Computed values

Q: What does rev-vdW-DF2 give for the band of the symmetric Mo-B stretch of B bonded to four Mo (one mode per cell) at the reacting site after the step BH3 → BH2* + H* on bare Mo(110) (1.1 nm² cell) (remark: not checked against measurements; the product may have lower forms)?
A: The IR intensity per cell from the dynamic dipole normal to the surface is 0.8 km/mol.

Task: estimate the ωB97X-D3(BJ) result for the metathesis reaction TaH2Br3 + AlH3 → TaH3Br2 + AlH2Br in the gas phase.
Answer: Ta–Br interatomic distance for the bond that reacts in the first reactant 2.41 angstrom, MBO(Ta–Br) for the reacting bond in the first reactant 1.18, q_Hirshfeld(Ta) in the first reactant 0.48 e, internuclear distance of the reacting Al–H bond in the second reactant 1.59 angstrom, Mayer bond order (MBO) of the reactive Al–H bond in the second reactant 0.95 and Hirshfeld charge on Al in the second reactant 0.49 e

Q: What does DFT (LDA) give for anatase TiO2 with 2 In for Ti and 1 W for Ti in 16 formula units (lowest arrangement found, stress-free, space group C2, the ideal anatase cell's axes a ≤ b) (remark: not checked against measurements; includes local shifts around the defects)?
A: The mean polar off-centring of titanium along the a axis is 0.005 angstrom, the average b-axis polar displacement of titanium atoms is 0.005 angstrom and the average Ti polar off-centering along c is 0.000 angstrom.

Task: estimate the DFT-r2SCAN result for Nb diffusion along the Σ11 (113)[1-10] symmetric tilt grain boundary in fcc Rh (remark: this method missed its lab check).
Answer: ΔE_sub of Nb relative to the most stable Nb state there 0.00 eV and energy of the Nb_Rh–V_Rh pair relative to the most stable Nb state there 1.36 eV

Q: What does RPBE//r²SCAN+rVV10 give for the reaction O-H* + O-Ga(OH)2* → (O)2Ga(OH)* + H2O (condensation; following O-H* + GaMe3 → O-GaMe2* + CH4 and then O-GaMe2* + H2O → O-GaMe(OH)* + CH4 and then O-GaMe(OH)* + H2O → O-Ga(OH)2* + CH4; the grafted Ga is bonded to one O and one OH of the surface) on hydroxylated β-Ga2O3 substrate, (010) face, OH site density 5.8 nm^-2 (terminal) and 5.8 nm^-2 (bridging) (1.37 nm² cell) (remark: not checked against measurements)?
A: The reaction energy to separated products at the most favorable site found is 0.51 eV.

Q: What does DFT-HSE06 give for a Si vacancy near the interface of Si4O5N2 on Si(001) (1.0 Å into the Si from interface 1, at a site bonded to 1 O + 3 Si, Fermi level at the VBM of Si, against Si) (remark: one site in one model; a nearby site is lower; a lower state of another sort isn't counted; not checked against measurements)?
A: The formation energy of the -1 charge state is 4.45 eV.

Q: What does DFT-r2SCAN give for Ru migration by the vacancy mechanism in RhSi (space group Pnma) (on Rh's site, paired with a vacancy of Rh, axes b < a < c)?
A: The QB(Ru, TS) from Bader charge analysis is -0.75 e, the magnetic moment of Ru at the transition state is 0 Bohr magnetons, the saddle-point relaxation volume is 0.3 Å^3, the minimum Ru-Si distance at the transition state is 2.18 angstrom and the minimum Ru-Rh distance at the transition state is 2.82 angstrom.

Q: What does HSE06 on r²SCAN geometries give for an O atom (bonded to 2 In and 2 Zn; 3.04 Å from the defect) at an O vacancy (charge +2; the missing O was bonded to 1 In and 2 Ga; nearest metals Ga at 2.3 Å, Ga at 2.4 Å, In at 2.6 Å, Zn at 2.8 Å and Ga at 3.1 Å) in amorphous oxide with a metal composition of In:Ga:Zn = 2:3:1 (remark: such values missed their lab check; a learned potential made the glass; includes a lasting rearrangement of the glass)?
A: The ¹⁷O quadrupole coupling C_Q (eQV_zz/h) is 1.56 MHz.

Task: estimate the PBEsol ΔSCF on r²SCAN+rVV10 geometries result for a surface N atom (bonded to 2 Si, and to Zn of the adsorbate; level with the adsorbate-free surface's top heavy atom; one of 2 alike) beside intact adsorbed ZnEt2 on bare (10-10) β-Si3N4 (coverage 0.76 per nm²) (remark: its lab check passed, but had no case like this; at best metastable, as a reacted form is lower).
Answer: N 1s binding energy (referenced to the vacuum level of the adsorbate-free surface, calibrated to one measured line) 401.72 eV and N 1s chemical shift referenced to the substrate's own N 1s line -1.94 eV

Q: What does DFT-r2SCAN give for the oxygen-vacancy pair (O_Se–V_W) in 2H-tungsten(IV) selenide (2H polytype, at the measured lattice, charge -3, Cs symmetry, local vibrational mode: the 4th highest of 4, mostly of atoms other than the defect's O, in a phonon gap)?
A: The greater of the fractional contributions to the mode kinetic energy from the 2 W neighbours 1.95 Å away from the O of the defect is 0.24, the lesser of the fractional contributions to the mode kinetic energy from the 2 W neighbours 1.95 Å away from the O of the defect is 0.22, the mode kinetic energy fraction on the larger contributor of 2 nearby Se atoms is 0.10 and the modal KE fraction (nearby Se, lower value of 2) is 0.08.

Q: What does r²SCAN+rVV10 give for the reaction Si-CH3 + HBr → Si-Br + CH4 of one molecule with one Si-CH3 bond in hydrogenated amorphous silicon-carbon alloy (a-SiC:H) with 42 at.% H (model composition Si40C44H60) (at one 1.89 Å bond picked as typical, with the attacked Si bonded to 3 C and 1 Si, and the leaving C to 3 H and 1 Si at angles of 107°, 107° and 119° to the bond, in the product) (remark: the glass is a bond-switching model)?
A: The net charge on the attacked Si by Bader partitioning is 1.85 e and the Bader charge on the Br atom of the molecule is -0.68 e.

Task: estimate the HISS result for the tin-hydrogen pair (Sn_Zn–H_i) in B4 zinc monoxide (net spin 0 μB at charge +3 and 1 μB at charge +2, in a metastable form at charge +3) (remark: one charge is never the lowest (negative U); the pair isn't bound at some charges; such values missed their lab check).
Answer: reorganization energy in charge state +3, from the optimized geometry of charge state +2 2.36 eV

Task: estimate the r²SCAN+rVV10 result for a single Ti adatom on bare C54-TiSi2(001) (remark: this method missed its lab check on metal adatoms; the adatom is metastable, as it's lower once it enters or rearranges the surface; the thin slab distorts; the surface is metastable, as it has a lower form).
Answer: energy change on adsorbing an isolated atom on the surface (negative if bound) -4.468 eV

Task: estimate the DFT-HSE06 result for Si on Zr's site in monoclinic ZrO2 (space group P21/c) (neutral, Si relaxed off the site).
Answer: Si–O distance (4th nearest O among the neighbors of Si and of its original site) 1.71 angstrom, Si–O bond-stretching force constant (4th closest O atom among the neighbours of Si and of its original site) 12.0 eV/Å², Si–O distance (5th nearest O among the neighbors of Si and of its original site) 2.79 angstrom, Si–O bond-stretching force constant (5th closest O atom among the neighbours of Si and of its original site) -2.5 eV/Å², Si–O distance (6th nearest O among the neighbors of Si and of its original site) 2.89 angstrom and Si–O bond-stretching force constant (6th closest O atom among the neighbours of Si and of its original site) -2.3 eV/Å²

Task: estimate the DFT-HSE06 result for indium interstitial close to the amorphous HfO2/amorphous InGaZn4O7 interface (2.7 Å into the amorphous HfO2 from interface 1, bonded to 5 O at charge +3, bonded to 2 Hf + 3 O at charge +1, Fermi level at the VBM of amorphous InGaZn4O7, against tetragonal In) (remark: one site in one model; not converged with the cell's size; a hybrid's energy for a metal is a doubtful reference; not checked against measurements).
Answer: formation energy of the +3 charge state -8.43 eV and formation energy of the +2 charge state -3.77 eV

Q: What does TASK give for an ordinary Si-Si bond with an additional hydrogen atom close to the interface between SiO2 and fully relaxed Si0.25Ge0.75(001) (0.7 Å into the Si0.25Ge0.75 from interface 2) (remark: one site in one model; a metastable level in HSE06; the same calculation in HSE06 missed its lab check)?
A: The thermodynamic charge transition level ε(+1/0) referenced to the Si0.25Ge0.75 valence band maximum is 0.26 eV.

Task: estimate the transition-state theory on r²SCAN+rVV10 result for the etch step (*GeH)(*Si)2Si(OH) + H2O(g) → (*GeH)(*Si)Si(OH)2 + *SiH (H2O breaking the Si-Si back bond) on (100) surface of Si0.5Ge0.5 in the 2×1 reconstruction with one H at each end of every dimer (at the Si that starts bonded to O at 1.66, Si at 2.35, Si at 2.36 and Ge at 2.47 Å, whose 2.36 Å bond breaks, 1.22 nm² cell) (remark: this method missed its lab check on barriers; one random arrangement of the alloy).
Answer: log10 of the forward rate per vacant site (s⁻¹) from the gas at a reactant partial pressure of 1 Torr and 25 °C -15.9, log10 of the forward rate per vacant site (s⁻¹) from the gas at a reactant partial pressure of 1 Torr and 250 °C -8.3, log10 of the forward rate per vacant site (s⁻¹) from the gas at a reactant partial pressure of 1 Torr and 600 °C -4.1, log10 of the elementary-step rate constant in s⁻¹ from the adsorbed state at T = 25 °C -13.9, log10 of the elementary-step rate constant in s⁻¹ from the adsorbed state at T = 250 °C -3.2 and log10 of the elementary-step rate constant in s⁻¹ from the adsorbed state at T = 600 °C 2.5

Task: estimate the RPBE on rescaled PBEsol geometries result for adsorbed atomic Br on the (111) surface of Cu (space group Fm-3m) (unreconstructed, with the B step (close-packed, with a triangular microfacet), on the vicinal (332) surface with terraces 11.7 Å wide, one Br per 7.6 Å of step, with Br in the terrace's middle, bonded to 2 Cu of the terrace) (remark: not checked against measurements).
Answer: ΔE vs. lowest-energy terrace site 0.06 eV

Task: estimate the rev-vdW-DF2 result for adsorbed HCOO on Ru(0001) bearing 1.3 preadsorbed 1,5-cyclooctadiene (cod) molecules per nm² (1.59 nm² cell, cod: 1,5-cyclooctadiene).
Answer: shortest O–Ru bond length between adsorbate and surface 2.13 angstrom, d_max(O-C) within the adsorbate 1.27 angstrom and d_C–H of the adsorbed species 1.11 angstrom

Q: What does DFT-HSE06 give for the calcium-zinc pair (Ca_Al–Zn_Al) in wurtzite aluminium nitride (space group P63mc) (charge -1, spin 1/2, about Cs symmetry, nucleus: Al with 4 N at 1.86 to 1.89 Å, 1.86 Å from the atom with the most spin, mean of 2 alike) (remark: the isotropic part lacks core polarization)?
A: The principal ²⁷Al hyperfine coupling of smallest magnitude is -26.5 MHz, the intermediate-magnitude principal value of the ²⁷Al hyperfine tensor is -28.7 MHz and the largest-magnitude principal component of A(²⁷Al) is -29.4 MHz.

Task: estimate the PBEsol on HSE06 geometries result for the tin-vacancy pair (Sn_Ga–V_Ga) in ZB gallium monoarsenide (charge 0, spin 1, about Cs symmetry, nucleus: As with 4 Ga at 2.45 to 2.48 Å, 4.1 Å from the atom with the most spin, mean of 2 alike) (remark: probably depends on the cell's size; the isotropic part lacks core polarization; in a test radical the isotropic part was over 25% off the all-electron value).
Answer: isotropic part of the ⁷⁵As hyperfine interaction 6.12 MHz and axial component T of the As-75 hyperfine tensor (A∥ = a_iso + 2T) 8.07 MHz

Task: estimate the ωB97X-D3(BJ) result for the gas-phase conversion of SiH3N(CH3)2 to SiH3NHN(CH3)2 via protonolysis by (CH3)2NNH2 with release of HN(CH3)2.
Answer: Si-N distance (new bond, first product) 1.72 angstrom, MBO of the newly formed Si–N bond in product 1 1.12, Hirshfeld stockholder charge on the first product's silicon atom 0.34 e, length of the newly formed H–N bond in the second product 1.01 angstrom and Mayer bond order between the newly bonded H and N atoms in the second product 0.98

Task: estimate the rev-vdW-DF2 result for Rh(CO)2* → Rh(CO)* + CO* on the Al/Rh-terminated RhAl(110) surface with 11.9 preadsorbed Al atoms/nm² (1.01 nm² cell) (remark: this method puts whole depositions too far uphill; the surface itself rearranges).
Answer: reaction energy for separately adsorbed reactants and products -0.47 eV

Task: estimate the r²SCAN with HSE06 band edges result for aluminum-site molybdenum (Mo_Al) in luzonite-type Ga0.75Al0.25As (an ordered alloy, in the growth that favours it most, with chemical potentials relative to the elements of -0.36 eV for Mo and -0.99 eV for Al) (remark: not checked against measurements).
Answer: ΔEf(q = +2) with the Fermi energy at the VBM 1.99 eV, ΔEf(q = +1) with the Fermi energy at the VBM 1.48 eV, ΔEf(q = 0) with the Fermi energy at the VBM 2.43 eV, ΔEf(q = -1) with the Fermi energy at the VBM 3.74 eV, ΔEf(q = -2) with the Fermi energy at the VBM 5.87 eV and formation energy with the Fermi level at midgap 2.31 eV